Calculated properties

P on Si's site near the interface of SiO2 on Si(001) (model 3), 3.4 Å into the Si from interface 1; HSE06 (remark: one site in one model; this method missed its lab check); thermodynamic charge-state transition energy (+1/0) from the top of the silicon valence band 1.08 eV